First-principles data

Si: the Si(001) surface with 1 B, 2 P and 2 H added, and 2 Si removed, structure 2a97d2 / PBEsol / energy relative to the starting structure -2.21 eV